First-principles data

* Ag2O3 (silver(III) oxide) [Fdd2, #43]: r2SCAN+rVV10 modulus of elasticity in shear 40 GPa, modulus of elasticity in tension 106 GPa
* RaAu [Pnma, #62]: r²SCAN computed E_gap 0.0 eV
* KNaFeGeO4 [I-4, #82]: r2SCAN+U (remark: the magnetic order is undecided) magnetic moment 0.5 μB/atom
* FeSi-type osmium monosilicide [P213, #198], temperature: 600, bands: hse06, carriers: holes, doping: 19: AMSET without the carriers' screening of phonons (r2SCAN's bands fitted to HSE06's, without spin-orbit coupling) AMSET-calculated hole mobility μ_h at 600 K 38 cm²/Vs, second-best-axis μ_p at 600 K computed with AMSET 38 cm²/Vs, POP share of the total hole scattering rate at 600 K (pure crystal) 90 %, hole POP scattering rate at 600 K (undoped crystal) 41.3 per ps, hole mobility at p = 10¹⁹ cm⁻³ and 600 K (AMSET) 34 cm²/Vs, p-type conductivity at p = 10¹⁹ cm⁻³ and 600 K (AMSET) 54 S/cm
* PtTe5 [C2/m, #12]: r2SCAN+rVV10 volume per atom 29 Å³ per atom
* BaPd2Al2 [P4/nmm, #129]: r²SCAN bulk modulus B 64 GPa
* BiSiS3 (0001) surface [R-3, #148]: r2SCAN+rVV10 surface formation energy 0.1 J m⁻²
* MoH2 (molybdenum dihydride) [Fm-3m, #225]: r2SCAN+Gutzwiller Gutzwiller mass enhancement m*/m 1.06, Sommerfeld coefficient γ per formula unit in the Gutzwiller approximation 2.7 mJ/(mol K²), RMS local magnetic moment along one axis on the most magnetic site (Gutzwiller approximation) 1.68 μB